Simulation summary

Si<sub>3</sub>Sb<sub>4</sub> (P31c) / PET-OMat-S (machine-learned potential) / bulk modulus 36 GPa
TiNbCo<sub>6</sub> (P4/mmm) / DFT-PBEsol / volume 11.2 Å³/atom
Al<sub>3</sub>Ga<sub>3</sub>WO<sub>12</sub> (R3) / DFT-PBE / hole mass (harmonic mean over directions) 2.247 m_e
BiMn2SbO6 (R3) / DFT (LDA) / computed band gap 0.00 eV
Mo<sub>2</sub>SeTe<sub>3</sub> (P3m1), -0.75% (0001) biaxial strain / PBE+D3(BJ) / electron effective mass 0.45 m_e
NbWCo<sub>4</sub> (F-43m) / DFT-PBEsol / density 11.92 g/cm³ / mean distance to the nearest neighbour 2.458 Å / lattice constant a 6.586 Å / mean distance from the Nb site to its 16 nearest neighbours 2.761 Å
LiNbO3-type MnSnO<sub>3</sub>, at a pressure of 2.5 GPa / DFT-PBE (remark: doubtful) / density of states within about 0.2 eV of the Fermi level 0.084 states/eV per atom / spin polarisation near the Fermi level 79.03 %
Hf<sub>2</sub>VSnSe<sub>8</sub> (P-3m1) / PBE+D3(BJ) / formation energy -0.88 eV/atom